Simulation summary

* sapphire (alumina), nickel in an interstitial position (Ni(i)), charge +2, spin 1, about S6 symmetry, nucleus: Al with 6 O at 1.81 to 2.08 Å, 2.83 Å from the atom with the most spin, mean of 6 alike: r2SCAN on HSE06 geometries (remark: the sign means little, as η is near 1) e²qQ/h of ²⁷Al -2.40 MHz